First-principles data

Cd₂Mn₂SeTe₃ (P3m1, trigonal)
functional: SevenNet-l3i5 (machine-learned potential)
energy of formation: -0.26 eV per atom

HfZr₂C₃ (I4/mmm, tetragonal)
functional: PBEsol
remark: doubtful: it includes the strain energy of another functional's geometry
energy of formation: -0.96 eV per atom

TaHfMoC₃ (P3m1, trigonal)
functional: MACE-MPA-0 (machine-learned potential)
energy of formation: -0.55 eV per atom

Sn3S2Se (P-3m1)
functional: PBEsol
energy of formation: -0.46 eV per atom